First-principles data

Compound  Space group  Case  Functional  Remark  Top optical phonon [cm⁻¹]
Co3 Mo1  #139  in the MoPt3 lattice  DFT-PBEsol  without LO-TO splitting  128
Cd4 Mg2 S3 Se3  #156  under 1.5 GPa  DFT-PBEsol  without LO-TO splitting  371